ZnInGaO4 [R3m], As on Ga's site, ordered model, neutral, 1e20 defects/cm³, averaged over directions by HSE06 (partly with r2SCAN force constants) + T-matrix and Boltzmann transport (remark: the same calculation in r2SCAN missed its lab check; the real, disordered material conducts heat much less well) => lattice thermal conductivity at 300 K (free paths limited by boundaries to 20 nm) 4.71 W/(m K), lattice thermal conductivity at 300 K (free paths limited by boundaries to 100 nm) 7.36 W/(m K), lattice thermal conductivity at 300 K (free paths limited by boundaries to 1000 nm) 11.6 W/(m K)
hafnon (HfSiO4), fluorine replacing oxygen complexed with a hydrogen interstitial, charge 0, atom: Si with 1 H at 1.45 Å, 3 O at 1.64 to 1.65 Å and 1 F at 2.10 Å, 1.5 Å from the defect by HSE06 ΔSCF on r2SCAN geometries (remark: such values missed their lab check; the frozen core may make Si's shifts 10 to 20% too large) => core-level Si 2p binding-energy shift (relative to the perfect crystal) -0.49 eV
a-Al2O3 with a surface OH coverage of 7.2 per nm², reaction C5H9O2* + H* → tBuCOOH at a full inhibitor layer of pivalic acid (bound by tBuCOOH + OH* → C5H9O2* + H2O; 3.6 per nm²), 1.11 nm² cell by transition-state theory on rev-vdW-DF2//r2SCAN+rVV10 (remark: r2SCAN+rVV10 missed its lab check on layers' densities and losses; one patch of a glass that a learned potential made; the loss may only thin the layer; the slab has a lower form) => log10 of the net rate per site in s⁻¹, ignoring competing reactions (150 °C) 3.2, log10 of the net rate per site in s⁻¹, ignoring competing reactions (250 °C) 5.8, log10 of the net rate per site in s⁻¹, ignoring competing reactions (350 °C) 7.2, log10 of the net rate per site in s⁻¹, ignoring competing reactions (450 °C) 8.1
a-SiO2 with a surface OH coverage of 4.1 per nm², reaction [C4H7O2]* + Mo(CO)6 → [C4H7O2]Mo(CO)5* + CO at a full inhibitor layer of butanoic acid (bound by nPrCOOH + OH* → C4H7O2* + H2O; 3.4 per nm²), 1.45 nm² cell, gas at 10 Pa by transition-state theory on rev-vdW-DF2//r2SCAN+rVV10 (remark: not checked against measurements; an unconfirmed saddle; one patch of a glass that a learned potential made; the separated products may be too high; the slab has a lower form; with estimated vibrations) => log10 of the net rate per site in s⁻¹, ignoring competing reactions (150 °C) -7.2, log10 of the net rate per site in s⁻¹, ignoring competing reactions (250 °C) -5.8, log10 of the net rate per site in s⁻¹, ignoring competing reactions (350 °C) -4.8
bare (-111) surface of monoclinic ZrO2, C atom (bonded to H and 2 C) of intact adsorbed acetylacetone (enol), coverage 0.75 per nm² by r2SCAN+rVV10 (remark: at best metastable, as a reacted form is lower) => bond length C-H 1.08 Å, shortest bond length C-C 1.35 Å, longest bond length C-C 1.50 Å, height above the adsorbate-free surface's top heavy atom 2.0 Å
gas-phase dissociation IrCp(CO)(py) → IrCp(CO) + pyridine, py: pyridine by r2SCAN-D4//ωB97X-D3(BJ) (remark: not checked against measurements; a ground state's spin is unsure) => bond dissociation energy at 0 K 1.85 eV
C [Fd-3m], Sb on C's site, in its lowest form at each charge by HSE06 => lowest principal value of the elastic dipole (positive if it expands the crystal) (charge 0) 38.7 eV, middle principal value of the elastic dipole (positive if it expands the crystal) (charge 0) 57.3 eV, highest principal value of the elastic dipole (positive if it expands the crystal) (charge 0) 57.3 eV
splitting of surface-bound C2H2 into 2 surface-bound CH fragments on rhodium(111) with a pre-existing carbon coverage of 4.0 atoms per nm², 1.01 nm² cell by optB88-vdW//rev-vdW-DF2 (remark: not checked against measurements) => reaction energy (each species adsorbed separately) -0.16 eV
surface reaction NH2(ads) + O(ads) → NH(ads) + OH(ads) on Ni(111) by r2SCAN+rVV10//rev-vdW-DF2 (remark: not checked against measurements) => reaction energy (each species adsorbed separately) -0.28 eV
cleavage of the Si-N bond in Si(NHSiH3)(NH2)2-NH2 (a Si3N4 model cluster) by aqueous F⁻, 3 further explicit waters, etchant at 1 mol/L, associative path by PBE0-D3(BJ)/SMD//B3LYP-D4 (remark: this method missed its lab check; ωB97M-V's Si-N barriers are far below those from measured etch rates) => Gibbs energy barrier at 25 °C (largest rise from the reactants or any minimum reached first) 70.5 kJ/mol, log10 of the Eyring rate per bond in s⁻¹ (25 °C, 1 mol/L of etchant) 0.4
H-covered Si(001)-2×1 with unrebonded SB steps, reaction Si3H8(g) + H* → SiH3* + Si2H6(g) (exchange with a surface group; the molecule's Si atom gives one of its own H atoms to the leaving group, and takes the surface's) at a surface Si atom at a step's edge, 4.73 nm² cell by transition-state theory on ωB97M-V//r2SCAN+rVV10 with a CCSD(T) cluster correction (remark: not checked against measurements) => log10 of the rate constant of crossing the barrier in s⁻¹ (from the adsorbed state, 800 °C) 4.2, log10 of the rate constant of crossing the barrier in s⁻¹ (from the adsorbed state, 1000 °C) 5.5
LiNbO3-type LiTaO3, tungsten replacing tantalum by r2SCAN with HSE06 band edges => zero phonon line (hole capture at charge 0) 4.20 eV, relaxation energy (hole capture at charge 0) 1.00 eV, mean phonon energy (hole capture at charge 0) 90 meV, lower bound on the Huang Rhys factor (hole capture at charge 0) 11.1, classical barrier to nonradiative capture (hole capture at charge 0) 2.55 eV, emission width at 300 K (hole capture at charge 0) 0.73 eV
wurtzite-structured ZnO(0001) thin film with ruthenium (0001) top and bottom electrodes shorted together, 8 cation planes thick, hcp Ru strained to fit the film, abrupt single-domain model, planes counted from the interface that the polarization points away from by r2SCAN+rVV10 (remark: not checked against measurements) => density of states at the Fermi level in cation plane 1 0.021 per eV per cation, density of states at the Fermi level in cation plane 2 0.0049 per eV per cation, density of states at the Fermi level in cation plane 3 0.0025 per eV per cation, density of states at the Fermi level in cation plane 4 0.0013 per eV per cation, density of states at the Fermi level in cation plane 5 0.00095 per eV per cation, density of states at the Fermi level in cation plane 6 0.0022 per eV per cation
Si0.5Ge0.5(100)-(2×1), with one H on each dimer atom, then modified (H replaced by F: 1.6 per nm²), recoil ejection of F from the surface, kick along the outward normal to the F atom, which has 1 F-Si bond to the surface and is outermost, 1.22 nm² cell at 0 K by r2SCAN molecular dynamics (remark: not checked against measurements) => threshold recoil energy 6.65 eV, ratio of the threshold recoil energy to the frozen-atom removal energy 1.14
bare NiSi(010), in the setting Pnma, whose b is the shortest axis versus amorphous SiO2 with 4.1 OH per nm², initial uptake of HfCl4 after the inhibitor (dimethylamino)trimethylsilane (100 Pa; a full layer wherever it stays), precursor at 10 Pa by transition-state theory on r2SCAN+rVV10 (no better than guessing on published processes) (remark: this method missed its lab check on sticking probabilities; first steps on ideal surfaces, not a film's selectivity; one patch of a glass that a learned potential made; the limits are for a further step that takes 1 s or no time; the slab has a lower form; this approach missed its lab check on selectivity; uptake on NiSi(010) may be too high; uptake on SiO2 may be too high) => lower limit of log10 of the uptake rate on NiSi(010) over that on SiO2 (250 °C) 9.2, upper limit of log10 of the uptake rate on NiSi(010) over that on SiO2 (250 °C) 12.0
bare Cu(111), reaction RuO4 → RuO3* + O* at a full inhibitor layer of benzenethiol (bound by PhSH → C6H5S* + ½ H2; 5.4 per nm²), 1.48 nm² cell by rev-vdW-DF2//r2SCAN+rVV10 (remark: not checked against measurements; the top may be a constrained point on the way into the layer) => transition-state energy (relative to the separated reactants) 3.07 eV, shift of the transition-state energy by the inhibitor (inhibited less uninhibited surface, each at its best site) 4.86 eV